compound; functional; remark; activation barrier relative to the adsorbed reactant [eV]
elementary step MoOBr* + * → MoBr* + O* on Mo(110); optB88-vdW//rev-vdW-DF2; "the same calculation in rev-vdW-DF2 missed its lab check; further bonds break past the saddle"; 0.37